Computed values

PBE0-D3(BJ)//ωB97X-D3(BJ) gives the gas-phase reaction Al(CH3CH(CH3)O)(CH3)2 + cyclo[NHSiH2NHSiH2] → Al(cyclo[NSiH2NHSiH2])(CH3CH(CH3)O)(CH3) + CH4 (second reactant: a molecular model of a silazane ring of two Si; surface modeled: silicon nitride) (remark: not checked against measurements; a structure keeps a stray imaginary mode) a reaction enthalpy at 298 K of -117.3 kJ/mol.

PBE0-D3(BJ) gives gaseous Ca(nacnac)2 (nacnac: N,N'-dimethyl-2,4-pentanediiminato) a Ca-N distance (centre to ligand) of 2.319 Å, an intrinsic atomic orbital charge on the central Ca of 1.77 e and a Bader charge on the central Ca of 1.58 e.

r²SCAN + a Boltzmann size-effect model gives Ca2MgPt2 in No. 71 (averaged over orientations, single crystal with fully diffuse surfaces) (remark: not checked against measurements; its bulk resistivity comes from a calculation that missed its lab check) a square-wire resistivity at 295 K (5 nm wide) of 41.1 μΩ cm, a square-wire resistivity at 295 K (10 nm wide) of 25.4 μΩ cm, a square-wire resistivity at 295 K (20 nm wide) of 17.4 μΩ cm and a square-wire resistivity at 295 K (50 nm wide) of 12.6 μΩ cm.

r²SCAN+rVV10 predicts that In-doped rutile TiO2 with 2 In replacing Ti and 1 O vacancy per 8 formula units (lowest arrangement found, stress-free, space group Imm2) (remark: not checked against measurements) has a mean bond length of Ti of 1.912 Å, a shortest bond of Ti of 1.764 Å, an effective coordination number of Ti of 5.1, a largest displacement of Ti from its ideal site of 0.43 Å, a mean bond length of In of 2.152 Å and a shortest bond of In of 2.136 Å.

scalar-relativistic MP2 predicts that an isolated pair of neutral Rh and Ir atoms (lowest electronic state found, classical scattering by the repulsive part of the potential, by centre-of-mass energy) (remark: not checked against measurements; far from CCSD(T), as second order isn't enough) has a momentum-transfer cross section (at 100 eV) of 4.89 Å².

r²SCAN on HSE06 geometries gives the Ni interstitial in monoclinic hafnium(IV) oxide (charge +1, spin 1/2, about Ci symmetry, nucleus: Hf with 7 O at 2.03 to 2.28 Å, 4.72 Å from the atom with the most spin, mean of 2 alike) a net spin on the atom (in its Voronoi cell) of -0.001 electrons.

transition-state theory with Eckart tunneling on ωB97M-V//ωB97X-D3(BJ) predicts that the gas-phase reaction HF + Si(CH3)(OSiH3)3 → CH4 + SiF(OSiH3)3 (second reactant: a molecular model of a methyl; surface modeled: a low-k organosilicate) (remark: not checked against measurements) has a log10 of the rate constant in cm³ molecule⁻¹ s⁻¹ (100 °C, high-pressure limit) of -33.3, a log10 of the rate constant in cm³ molecule⁻¹ s⁻¹ (200 °C, high-pressure limit) of -29.2, a log10 of the rate constant in cm³ molecule⁻¹ s⁻¹ (300 °C, high-pressure limit) of -26.4 and a log10 of the rate constant in cm³ molecule⁻¹ s⁻¹ (400 °C, high-pressure limit) of -24.4.

r²SCAN+rVV10 predicts that layered hexagonal (held flat) AlN with Ca on 16.7% of the cation sites and V on 8.33% of the cation sites (stress-free, one quasi-random Al36Ca8V4N48 cell) (remark: not checked against measurements) has a lattice constant a of 3.408 Å and a lattice constant c of 4.286 Å.

HSE06 on r²SCAN geometries (VASP) gives Zn substituting for In at an intrinsic stacking fault (ISF) on (111) in InAs (indium monoarsenide) in No. 216 (charge -1) (remark: not checked against measurements; uncertain by about 0.005 eV from the potential step across the fault) a segregation energy (on the site nearest the fault plane, negative if bound, from the side of the polar fault on which the guest's energy is lower) of 0.038 eV and a segregation energy (on the lowest site near the fault, negative if bound, from the side of the polar fault on which the guest's energy is lower) of 0.017 eV.

harmonic transition-state theory on RPBE//rev-vdW-DF2 gives the reaction AlH3F* + RuF4* → RuHF4* + AlH2F* on Ru(0001) (remark: only an estimate, as no saddle converged) a log10 of the forward rate constant in s⁻¹ (200 °C, per site at unit coverages) of -6.6, a log10 of the forward rate constant in s⁻¹ (300 °C, per site at unit coverages) of -3.3, a log10 of the forward rate constant in s⁻¹ (400 °C, per site at unit coverages) of -1.0 and a log10 of the backward rate constant in s⁻¹ (300 °C, per site at unit coverages) of -1.0.

RPBE ΔSCF on r²SCAN+rVV10 geometries predicts that an O atom (bonded to H and C) of intact adsorbed EtCOOH on Rh(111) (clean surface) (coverage 1.01 per nm²) (remark: not checked against measurements) has a core-level O 1s binding-energy shift (relative to O bonded to H and C in gaseous EtCOOH, after adding the adsorbate-free surface's work function) of -1.85 eV.

optB88-vdW//rev-vdW-DF2 predicts that the reaction C2* → 2 C* on Si-terminated TiSi(210) (axes b < c < a) (remark: not checked against measurements; the surface itself rearranges) has a reaction energy (each species adsorbed separately) of 0.70 eV.

PBEsol + non-self-consistent spin-orbit coupling on rescaled r²SCAN geometries gives a freestanding (110) thin film (t = 1.05 nm) of RhAl (rhodium aluminide) in No. 221 (5 atomic layers, 300 K, current along [001]) (remark: not checked against measurements) a ballistic conductance per width of 9.14 G₀/nm, a ballistic conductance per cross-sectional area of 0.674 ×10¹⁵ S/m², a ratio to the bulk's ballistic conductance per area of 1.41 and a ratio to the bulk's conductivity (at the same constant relaxation time) of 1.22.

RPBE//rev-vdW-DF2 predicts that the SiF(a) → F(a) + Si(a) dissociation step on the Mo(111) facet has an activation barrier from the adsorbed reactant of 0.20 eV.

B3LYP-D4/C-PCM with no outer waters predicts that [CdCl3(H2O)3]⁻ in aqueous solution (distorted octahedral, singlet) has a highest harmonic wavenumber of 3823 cm-1.

ωB97M-V//ωB97X-D3(BJ) gives gaseous AlMe2(dmae) (name: (2-dimethylaminoethoxo)dimethylaluminium) a change in the cation's energy on relaxing from the neutral's geometry of -0.59 eV.